Calculated properties

| compound | space group | case | measured | theory | remark | result |
|---|---|---|---|---|---|---|
| V5Pd | Cmmm | at 1.5 GPa | - | r²SCAN | - | density of states N(E) averaged over approximately EF ± 0.2 eV 0.848 states/eV per atom |
| AlB2-type MnB2 | P6/mmm | +3.38% shear strain between [0001] and [11-20] | unstrained MnB2 (AlB2 type, P6/mmm): saturation moment per atom 0.0633 μB | PBEsol | - | magnetization M 0.00 μ_B/atom |
| Ir2CrGaO8 | Immm | - | - | rMS-RPBEl | doubtful: it includes the strain energy of another functional's geometry | heat of formation -1.03 eV atom⁻¹ |
| In2Al3Sb5 | I-4m2 | at 1 GPa | - | CAM-B3LYP | - | lowest zone-centre optic mode frequency (negative when imaginary) 45.60 1/cm |